Calculated properties

bixbyite In2O3 [Ia-3], Hf on In's site next to interstitial O, charge 0, spin 1/2, on the In site with 6 O at a mean 2.19 Å, about C1 symmetry, nucleus: In with 6 O at 2.12 to 2.27 Å, 2.58 Å from the atom with the most spin; DD-PBE0 on HSE06 geometries (remark: this charge is never the stable one; the sign means little, as η is near 1); quadrupole coupling eQVzz/h of ¹¹⁵In -157 MHz